α-cristobalite SiO2(101) with 4.9 OCH3 per nm², butanethiol adsorbed, 1.63 nm² cell | r2SCAN+rVV10 | shortest distance from the molecule's S to the surface's O: 3.12 angstrom | Bader net charge of the adsorbate: 0.02 e